rev-vdW-DF2 gives the reaction MoO2Cl2* + B* → MoO2Cl* + BCl* on Mo(321) precovered with 16.2 B per nm² (1.11 nm² cell) (remark: this method missed its lab check on clean surfaces' barriers; the barrier may be far too high, as the path may not begin at the reactant's lowest pose; the surface itself rearranges; the layer rearranges into a higher form than its reference, and a lower one may exist; the search may have missed a lower arrangement of the layer; the clean surface's value is doubtful) a change in transition-state energy from the clean surface, with both energies relative to the gas of 3.12 eV.